First-principles data

With r²SCAN, we obtain for a Zr–Zr defect pair (ZrHf–ZrHf) in monoclinic HfO₂ (P2₁/c, no. 14) (in the q = 0 charge state) (remark: such values missed their lab check, which had only other elements) an initial-state Hf 4f binding-energy shift from the perfect crystal (mean over 2 atoms 5.0 Å from the defect's centre) of -0.01 eV.